{"formula": "orthorhombic NiRh6Ga5", "sg": "Immm, no. 71", "xc": "r²SCAN", "bare plasma frequency ωpl [eV]": 2.68, "vF,rms [×10⁵ m/s]": 4.05, "product of resistivity and mean free path [×10⁻¹⁶ Ω m²]": 31.3, "ħω_p,min [eV]": 2.14, "maximum plasma energy ħω_p [eV]": 3.44, "ρ × λ (best axis) [×10⁻¹⁶ Ω m²]": 20.1}
{"formula": "trigonal Ba3Mn2MoO9", "sg": "P-3m1, no. 164", "xc": "r²SCAN+U", "bare plasma frequency ωpl [eV]": 0.87, "vF,rms [×10⁵ m/s]": 3.46, "product of resistivity and mean free path [×10⁻¹⁶ Ω m²]": 243, "ħω_p,min [eV]": 0.61, "maximum plasma energy ħω_p [eV]": 0.98, "ρ × λ (best axis) [×10⁻¹⁶ Ω m²]": 197}